Simulation summary

Hf2TiCN2(10-10) surface (P-3m1, trigonal), 5.5 Å thin film by PBE => density of states within about 0.2 eV of the Fermi energy 0.560 states/eV per atom
millerite (nickel sulphide) (R3m, rhombohedral) by r2SCAN => density of states within about 0.2 eV of the Fermi energy 0.428 states/eV per atom
Nb2WMo (Cmmm), (010) surface, 4.5 Å film by PBE => density of states within about 0.2 eV of the Fermi energy 1.081 states/eV per atom
HfMoC (P3m1, trigonal) by PBE => density of states within about 0.2 eV of the Fermi energy 0.660 states/eV per atom, avg. Fermi velocity v_F 2.100 10⁵ m/s, polycrystalline shear modulus in the Voigt-Reuss-Hill approximation 59.41 GPa, polycrystalline Young's modulus (Hill) 162.9 GPa, C11 372.8 GPa, C12 136.5 GPa
FeB-type YPt(010) surface, 4.5 Å thin film by PBEsol => density of states within about 0.2 eV of the Fermi energy 0.604 states/eV per atom
RuCoSi2(110) surface (P4/mmm, tetragonal), 6.2 Å thin film by PBE => density of states within about 0.2 eV of the Fermi energy 0.427 states/eV per atom
yttrium monochloride (R-3m, rhombohedral), 2D form, 2-layer-thick film by PBE+D3(BJ) => density of states within about 0.2 eV of the Fermi energy 1.593 states/eV per atom
PdAu, slab cut parallel to the (11-20) plane, ~7 Å thick ({110} of the parent cubic lattice), outermost Pd replaced by Ni by PBEsol (remark: doubtful) => density of states within about 0.2 eV of the Fermi energy 0.909 states/eV per atom
MgPtO2(11-20) surface (R-3m, rhombohedral), 4.5 Å thin film by WC => density of states within about 0.2 eV of the Fermi energy 0.910 states/eV per atom
Ni2InSb(100) surface (Pmn21, orthorhombic), 5.7 Å thin film by PBEsol => density of states within about 0.2 eV of the Fermi energy 0.609 states/eV per atom
palladium by PBEsol => density of states within about 0.2 eV of the Fermi energy 2.256 states/eV per atom, avg. Fermi velocity v_F 2.759 10⁵ m/s
TaNbAsP(010) surface (Imm2, orthorhombic), 10.2 Å thin film by r2SCAN => density of states within about 0.2 eV of the Fermi energy 0.496 states/eV per atom